Calculated properties

When the gas-phase reaction Mg(vinyl)2 → Mg(vinyl) + vinyl is calculated with a collision-limit estimate on ωB97M-V//PBE0-D3(BJ) (remark: not checked against measurements), the upper limit of log10 k∞ (k∞ in s⁻¹) at 200 °C is -15.7, the upper limit of log10 k∞ (k∞ in s⁻¹) at 300 °C is -9.8 and the upper limit of log10 k∞ (k∞ in s⁻¹) at 400 °C is -5.6.
When the gas-phase reaction Rh(tfac)3 → Rh(tfac)2 + tfac (tfac: trifluoroacetylacetonato) is calculated with a collision-limit estimate on ωB97M-V//PBE0-D3(BJ) (remark: not checked against measurements), the upper limit of log10 k∞ (k∞ in s⁻¹) at 200 °C is -9.3, the upper limit of log10 k∞ (k∞ in s⁻¹) at 300 °C is -3.8 and the upper limit of log10 k∞ (k∞ in s⁻¹) at 400 °C is 0.1.
When the gas-phase reaction MoCl3(OiPr)2 → MoCl3(OiPr) + OiPr is calculated with a collision-limit estimate on ωB97M(2)//PBE0-D3(BJ) (remark: not checked against measurements), the upper limit of log10 k∞ (k∞ in s⁻¹) at 200 °C is -11.1, the upper limit of log10 k∞ (k∞ in s⁻¹) at 300 °C is -5.6 and the upper limit of log10 k∞ (k∞ in s⁻¹) at 400 °C is -1.7.
We ran a collision-limit estimate on ωB97M-V//PBE0-D3(BJ) on the gas-phase reaction YCp3(py) → YCp3 + pyridine (py: pyridine) (remark: not checked against measurements) and found that its upper limit of log10 k∞ (k∞ in s⁻¹) at 200 °C is 9.8, its upper limit of log10 k∞ (k∞ in s⁻¹) at 300 °C is 11.3 and its upper limit of log10 k∞ (k∞ in s⁻¹) at 400 °C is 12.3.
When the gas-phase reaction MoF5(NEt2) → MoF5 + NEt2 is calculated with a collision-limit estimate on ωB97M-V//PBE0-D3(BJ) (remark: not checked against measurements; unsure, as CCSD(T) disagrees), the upper limit of log10 k∞ (k∞ in s⁻¹) at 200 °C is 0.5, the upper limit of log10 k∞ (k∞ in s⁻¹) at 300 °C is 4.0 and the upper limit of log10 k∞ (k∞ in s⁻¹) at 400 °C is 6.4.
We ran a collision-limit estimate on ωB97M-V//PBE0-D3(BJ) on the gas-phase reaction HfMe3 → HfMe2 + Me (remark: not checked against measurements) and found that its upper limit of log10 k∞ (k∞ in s⁻¹) at 200 °C is -15.9, its upper limit of log10 k∞ (k∞ in s⁻¹) at 300 °C is -10.2 and its upper limit of log10 k∞ (k∞ in s⁻¹) at 400 °C is -6.1.
When the gas-phase reaction WBr6 → WBr5 + Br is calculated with a collision-limit estimate on ωB97M-V//PBE0-D3(BJ) (remark: not checked against measurements; unsure, as CCSD(T) disagrees; spin-orbit coupling is treated only roughly), the upper limit of log10 k∞ (k∞ in s⁻¹) at 200 °C is 7.9, the upper limit of log10 k∞ (k∞ in s⁻¹) at 300 °C is 9.6 and the upper limit of log10 k∞ (k∞ in s⁻¹) at 400 °C is 10.8.
When the gas-phase reaction SnI2 → SnI + I is calculated with a collision-limit estimate on ωB97M(2)//PBE0-D3(BJ) (remark: not checked against measurements; spin-orbit coupling is treated only roughly), the upper limit of log10 k∞ (k∞ in s⁻¹) at 200 °C is -12.4, the upper limit of log10 k∞ (k∞ in s⁻¹) at 300 °C is -7.5 and the upper limit of log10 k∞ (k∞ in s⁻¹) at 400 °C is -4.1.
When the gas-phase reaction LaF → La + F is calculated with a collision-limit estimate on CCSD(T)//PBE0-D3(BJ) (remark: not checked against measurements; spin-orbit coupling is treated only roughly; a ground state's spin is unsure), the upper limit of log10 k∞ (k∞ in s⁻¹) at 200 °C is -55.7, the upper limit of log10 k∞ (k∞ in s⁻¹) at 300 °C is -43.3 and the upper limit of log10 k∞ (k∞ in s⁻¹) at 400 °C is -34.6.
We ran a collision-limit estimate on r²SCAN-D4//PBE0-D3(BJ) on the gas-phase reaction InMe2Cl → InMeCl + Me (remark: not checked against measurements) and found that its upper limit of log10 k∞ (k∞ in s⁻¹) at 200 °C is -7.6, its upper limit of log10 k∞ (k∞ in s⁻¹) at 300 °C is -3.1 and its upper limit of log10 k∞ (k∞ in s⁻¹) at 400 °C is 0.1.
When the gas-phase reaction MoCl5(OMe2) → MoCl5 + Me2O is calculated with a collision-limit estimate on r²SCAN-D4//PBE0-D3(BJ) (remark: not checked against measurements), the upper limit of log10 k∞ (k∞ in s⁻¹) at 200 °C is 11.2, the upper limit of log10 k∞ (k∞ in s⁻¹) at 300 °C is 12.3 and the upper limit of log10 k∞ (k∞ in s⁻¹) at 400 °C is 13.1.
We ran a collision-limit estimate on ωB97M(2)//PBE0-D3(BJ) on the gas-phase reaction GeCl3(OPh) → GeCl3 + OPh (remark: not checked against measurements) and found that its upper limit of log10 k∞ (k∞ in s⁻¹) at 200 °C is -12.7, its upper limit of log10 k∞ (k∞ in s⁻¹) at 300 °C is -7.0 and its upper limit of log10 k∞ (k∞ in s⁻¹) at 400 °C is -3.0.